First-principles data

1. InGaZnO4 in the amorphous phase, In atom (bonded to 6 O; 2.56 Å from the defect) at interstitial H (charge +1; as a hydroxyl; nearest metals Zn at 2.3 Å, Zn at 2.5 Å, In at 2.5 Å, In at 2.6 Å and In at 2.8 Å): r2SCAN (remark: not checked against measurements; a learned potential made the glass; without the cell's charged background, about 0.2 eV higher per unit of positive charge; with the core hole its sign may differ) initial-state contribution to the In 1s binding energy shift from the average over In atoms in the defect-free film -0.47 eV, initial-state contribution to the In 1s binding energy shift, referenced to the same atom with no defect present -0.21 eV